DFT results

r2SCAN-L predicts that cubic AgCuSb in No. 216 has a mean atomic volume of 19.9 A^3/atom.

optB88-vdW+U predicts that Fr2MnI2Cl4 in I4/mmm has a highest spin magnetic moment among all atomic sites of 3.797 Bohr magnetons.

SevenNet-l3i5 (machine-learned potential) predicts that tetragonal Ba2PbSrO4 in No. 123 has a modulus of rigidity (Hill average) of 39.01 GPa, a Hill-averaged Young's modulus of 99.58 GPa, a largest normal-mode wavenumber at the simulation cell's Brillouin-zone center of 252.6 cm⁻¹, a VRH Poisson's ratio of 0.276, a longitudinal wave velocity of the polycrystalline aggregate of 4.398 km/s and an aggregate shear-wave velocity VS of 2.445 km/s.

r2SCAN gives tetragonal ScZn2Sb in No. 139 (with the lattice vectors of ScAu2Sb) a basal-plane resistivity scaling figure of merit (ρ0λ) of 10.38 10⁻¹⁶ Ω m² and a ρ × λ parallel to the c axis of 7.580 10⁻¹⁶ Ω m².

MACE-MPA-0 (machine-learned potential) predicts that cubic HfFeIrTl in No. 216 (remark: without LO-TO splitting) has a highest-frequency Γ mode without LO–TO splitting of 150 cm⁻¹.

r2SCAN predicts that tetragonal WPt4 in No. 87 has a near-Fermi-level density of states (DOS, window half-width ≈ 0.4 eV) of 0.778 states/eV per atom and a largest normal-mode wavenumber at the simulation cell's Brillouin-zone center of 177.5 cm⁻¹.

vdW-DF predicts that HfMnAu4 in P4/mmm (at 8 GPa) has a near-Fermi-level density of states (DOS, window half-width ≈ 0.2 eV) of 0.426 states/eV per atom, a spin polarization P close to the Fermi level of 11.30 % and a highest spin magnetic moment among all atomic sites of 4.030 Bohr magnetons.

HSE06+D3(BJ) gives rhombohedral GeBiTe3 in No. 148 (ε_[1-100] = +1.5%, uniaxial) a theoretical smallest direct gap of 0.597 eV, a strain energy Es of 1.042 meV per atom and a σ (uniaxial, tension positive) of 0.710 GPa.

MACE-MPA-0 (machine-learned potential) predicts that orthorhombic Sc2Cu2Zn in No. 71 has a modulus of rigidity (Hill average) of 22.69 GPa, a Hill-averaged Young's modulus of 62.41 GPa, a VRH Poisson's ratio of 0.375, a longitudinal wave velocity of the polycrystalline aggregate of 4.558 km/s, an aggregate shear-wave velocity VS of 2.036 km/s and a Debye temperature from elastic constants of 265.2 K.

PET-OMat-S (machine-learned potential) gives trigonal HfTi2Ga3 in No. 164 an elastic stiffness c11 of 126.1 GPa, an elastic stiffness c12 of 112.4 GPa, an elastic stiffness c13 of 57.25 GPa, an elastic stiffness c33 of 207.6 GPa and an elastic stiffness c44 of 12.99 GPa.

r2SCAN predicts that rhombohedral Ni3Sn2Pb in No. 155 has a wavenumber of the lowest-lying optical phonon at the Brillouin zone centre (negative if imaginary) of 75.82 cm⁻¹.

r2SCAN-L predicts that Hf2Ru3Sn in P-3m1 has a theoretical bandgap of 0.36 eV.

SevenNet-l3i5 (machine-learned potential) gives LaYCN2O2 in P3m1 a modulus of rigidity (Hill average) of 28.56 GPa, a Hill-averaged Young's modulus of 78.84 GPa, an elastic stiffness c11 of 153.9 GPa, an elastic stiffness c12 of 77.99 GPa, an elastic stiffness c13 of 82.97 GPa and an elastic stiffness c33 of 199.4 GPa.

AM05 predicts that SrCaSb4 in P-1 (+1% biaxial strain in the (001) plane) (remark: doubtful) has a near-Fermi-level density of states (DOS, window half-width ≈ 0.4 eV) of 0.315 states/eV per atom.

PET-MAD-S 1.6 (machine-learned potential) gives trigonal YCuTe2 in No. 164 (remark: without LO-TO splitting) a highest-frequency Γ mode without LO–TO splitting of 181 cm⁻¹.

PET-OMat-S (machine-learned potential) gives rhombohedral RbLi2BiCl6 in No. 148 an elastic stiffness c44 of 4.38 GPa, a VRH Poisson's ratio of 0.301, a longitudinal wave velocity of the polycrystalline aggregate of 2.799 km/s, an aggregate shear-wave velocity VS of 1.494 km/s and a Debye temperature from elastic constants of 158.2 K.